Calculated properties

Formula & Space group & System & Functional & Remark & Result \\
\hline
HfO2 & - & Si migration by the interstitial mechanism, polar orthorhombic, charge +4 & r²SCAN & this method missed its lab check & migration barrier (along [0 0 1]) 1.78 eV \\
Sb2O3 & Pccn & interstitial Cu & r²SCAN with HSE06 band edges & - & transition level above valence band (+2/+1) 0.72 eV; transition level below conduction band (+2/+1) 2.47 eV; transition level above valence band (+1/-1) 2.56 eV; transition level below conduction band (+1/-1) 0.63 eV \\
SrRhF$_{6}$ (strontium rhodium fluoride) & P$\bar{1}$ & (10$\bar{1}$) surface, terminated by F over F, F and SrRh & r²SCAN & - & filled surface states above valence top 0.31 eV; tensile surface stress averaged over directions 1.1 N/m \\
6H-perovskite Ba$_{3}$MgSb$_{2}$O$_{9}$ & - & $\mathrm{Ni_{Mg}}$ & r²SCAN with HSE06 band edges & - & emission width at 300 K (electron capture at charge +1) 0.54 eV \\
LaGaN (lanthanum gallium nitride) & R$\bar{3}$m & (0001) surface, terminated by N over La & r²SCAN & - & tensile surface stress averaged over directions 3.5 N/m \\
ordered BeTe$_{0.5}$Se$_{0.5}$ & I$\bar{4}$2d & $\mathrm{Se_{i}}$ & HSE06 & further charges may be stable & transition level above valence band (+2/0) 0.18 eV; transition level below conduction band (+2/0) 2.77 eV; transition level above valence band (0/-2) 2.81 eV; transition level below conduction band (0/-2) 0.15 eV \\
bixbyite yttria & - & vacancy-assisted diffusion of substitutional calcium on yttrium sites, -4 charge state & HSE06 & The guest and the vacancy have formal charges of one sign, so they may repel, and be kept together only by the definition & migration barrier (in all three dimensions) 2.65 eV; top of the highest hop in which the guest moves 2.19 eV \\
Sr$_{2}$CaO$_{3}$ (strontium calcium oxide) & P$\bar{3}$m1 & $\mathrm{Fe_{Ca}}$ & r²SCAN with HSE06 band edges & - & unpaired electrons (charge +3) 3; unpaired electrons (charge +2) 4; unpaired electrons (charge +1) 5; unpaired electrons (charge 0) 4; unpaired electrons (charge -1) 3 \\
TiCl2F & Immm & - & r²SCAN+U+rVV10 & - & formation energy -2.53 eV/atom \\
Li$_{6}$NBr$_{3}$ & Ibca & $\mathrm{Va_{Br}}$, site 8d at 0.25 0.23 0 & r²SCAN with HSE06 band edges & - & unpaired electrons (charge +1) 0.00; unpaired electrons (charge 0) 1; unpaired electrons (charge -1) 0.00 \\
Sr2Pd2Ge & Fdd2 & (111) surface, ending in half a plane of SrPd over Sr & r²SCAN & - & mean surface energy 0.83 J/m²; mean tensile surface stress averaged over directions 1.1 N/m \\
TaW intermetallic & Cmmm & (010) surface, terminated by TaW over TaW & r²SCAN & - & outer atoms move out from slab middle (Ta) 0.01 Å; outer atoms move out from slab middle (W) -0.16 Å \\
AgZn$_{2}$AlSe$_{4}$ (silver zinc aluminum selenide) & I$\bar{4}$2m & $\mathrm{Zn_{Al}}$ & r²SCAN with HSE06 band edges & - & transition level above valence band (+1/0) 0.02 eV; transition level below conduction band (+1/0) 2.19 eV; transition level above valence band (0/-1) 0.20 eV; transition level below conduction band (0/-1) 2.01 eV \\
La$_{5}$Bi$_{3}$ intermetallic & P6$_{3}$/mcm & (10$\bar{1}$0) surface, terminated by Bi over La & r²SCAN+rVV10 & - & surface energy 0.90 J/m2 \\
Ag2Al2TeSe3 & C2 & (20-1) surface, ending in Se over Al and, on the other side, ending in Ag over Se & r²SCAN+rVV10 & - & mean surface energy 0.49 J/m²; mean tensile surface stress averaged over directions 0.0 N/m \\
anatase (titanium dioxide) & - & $\mathrm{Al_{Ti}}$–$\mathrm{Nb_{Ti}}$ complex & HSE06 & the host may rearrange around Al_Ti–Nb_Ti(+2) & transition level above valence band (+2/+1) 0.56 eV; transition level below conduction band (+2/+1) 3.09 eV \\